{"compound": "a bilayer of GaSe-type Ga2SSe (S-Ga-Ga-Se from the bottom) on PtSe2 sliding from AbC AbbA to AbC BccB stacking", "system": "sites lettered from the bottom, anions in capitals, strained to a common lattice", "method": "r2SCAN+rVV10", "remark": "not checked against measurements", "lattice constant [Å]": 3.675, "biaxial lattice strain on PtSe2 [%]": -0.32, "biaxial strain of the GaSe-type Ga2SSe (S-Ga-Ga-Se from the bottom) layer [%]": 0.31, "magnitude of the electrostatic potential step across a lone GaSe-type Ga2SSe layer on this lattice [V]": 0.214, "change in the vacuum-to-vacuum electric potential difference, top minus bottom [mV]": -74.7, "switchable P_2D (half the absolute change in vertical dipole per area) [pC/m]": 0.331}
{"compound": "a parallel bilayer of GaSe-type AlTe sliding from AbbA BccB to AbbA CaaC stacking", "system": "sites lettered from the bottom, anions in capitals", "method": "DFT (LDA)", "remark": "not checked against measurements", "lattice constant a (taken from the isolated layer and kept fixed) [Å]": 4.025, "change in the vacuum-to-vacuum electric potential difference, top minus bottom [mV]": 57.7, "switchable P_2D (half the absolute change in vertical dipole per area) [pC/m]": 0.255, "barrier height along the sliding path [meV per unit cell]": 18.89, "activation energy per unit area for layer sliding [meV Å⁻²]": 1.346, "theoretical shear strength for interlayer slip [MPa]": 296}
{"compound": "bilayer of WSiGeN4 (N-Ge-N-W-N-Si-N from the bottom) on MoSi2N4 sliding from AbBcBbA BaAcAaB to AbBcBbA CbBaBbC stacking", "system": "stacking order: bottom → top, anions: uppercase, in-plane lattices: strained to match", "method": "rev-vdW-DF2", "remark": "not checked against measurements", "lattice constant [Å]": 2.930, "change in the vacuum-to-vacuum electric potential difference, top minus bottom [mV]": -84.8, "switchable P_2D (half the absolute change in vertical dipole per area) [pC/m]": 0.376, "peak interlayer shear stress (out of AbBcBbA BaAcAaB stacking) [MPa]": 1009}
{"compound": "GaInS3 monolayer, α-In2Se3 structure, sulfur-gallium-sulfur-indium-sulfur from the bottom", "system": "relaxed from a polar start, tetrahedral metal below and octahedral metal above", "method": "DFT-r2SCAN", "remark": "not checked against measurements", "lattice constant [Å]": 3.764, "height difference h between the uppermost and lowermost atomic planes [Å]": 6.08, "middle anion height relative to the mean metal height, up positive [Å]": 0.263, "out-of-plane 2D polarisation (positive upwards) [pC/m]": -15.14, "electrostatic potential step ΔV (upper minus lower vacuum) [V]": -1.710}
{"compound": "a bilayer of PtSSe (Se-Pt-S from the bottom) on PtSe2 sliding from AbC AcB to AbC BaC stacking", "system": "sites lettered from the bottom, anions in capitals, strained to a common lattice", "method": "optB86b-vdW", "remark": "not checked against measurements", "lattice constant [Å]": 3.666, "change in the vacuum-to-vacuum electric potential difference, top minus bottom [mV]": -169.3, "switchable P_2D (half the absolute change in vertical dipole per area) [pC/m]": 0.749}
{"compound": "a bilayer of HfSSe (S-Hf-Se from the bottom) sliding from AbC AbC to AbC BcA stacking", "system": "sites lettered from the bottom, anions in capitals", "method": "optB86b-vdW", "remark": "not checked against measurements", "lattice constant a (taken from the isolated layer and kept fixed) [Å]": 3.669, "change in the vacuum-to-vacuum electric potential difference, top minus bottom [mV]": -46.2, "switchable P_2D (half the absolute change in vertical dipole per area) [pC/m]": 0.204}
{"compound": "a bilayer of ZrSSe (S-Zr-Se from the bottom) sliding from AbC AcB to AbC BaC stacking", "system": "sites lettered from the bottom, anions in capitals", "method": "optB86b-vdW", "remark": "not checked against measurements", "lattice constant a (taken from the isolated layer and kept fixed) [Å]": 3.708, "change in the vacuum-to-vacuum electric potential difference, top minus bottom [mV]": -112.6, "switchable P_2D (half the absolute change in vertical dipole per area) [pC/m]": 0.499}
{"compound": "bilayer of SnSSe (S-Sn-Se from the bottom) on SnSSe (Se-Sn-S from the bottom) sliding from AcB CbA to AcB AcB stacking", "system": "site letters run upward through the stack, cations lowercase and anions uppercase", "method": "rev-vdW-DF2", "remark": "not checked against measurements", "lattice constant a (taken from the isolated layer and kept fixed) [Å]": 3.758}
{"compound": "bilayer of GaSe-type GaInS2 (S-Ga-In-S from the bottom) on GaSe sliding from AbbA BccB to AbbA CaaC stacking", "system": "stacking order: bottom → top, anions: uppercase, in-plane lattices: strained to match", "method": "rev-vdW-DF2", "remark": "not checked against measurements", "lattice constant [Å]": 3.759, "change in the vacuum-to-vacuum electric potential difference, top minus bottom [mV]": 29.3, "switchable P_2D (half the absolute change in vertical dipole per area) [pC/m]": 0.130}
{"compound": "antiparallel bilayer of GaSe-type AlS sliding from AbbA BaaB to AbbA CbbC stacking", "system": "site letters run upward through the stack, cations lowercase and anions uppercase", "method": "r2SCAN+rVV10", "lattice constant a (taken from the isolated layer and kept fixed) [Å]": 3.557}
{"compound": "bilayer of α-In2Se3-type Ga2Te3 (fourfold side down) on α-In2Se3-type Ga2Te3 (fourfold side up) sliding from AcBbA BaAcB to AcBbA CbBaC stacking", "system": "site letters run upward through the stack, cations lowercase and anions uppercase", "method": "r2SCAN+rVV10", "remark": "not checked against measurements; a layer's own planes slip at some shifts, so it may keep its form only by symmetry", "lattice constant a (taken from the isolated layer and kept fixed) [Å]": 4.093, "interlayer binding energy (in AcBbA CbBaC stacking) [meV/Å²]": 15.68}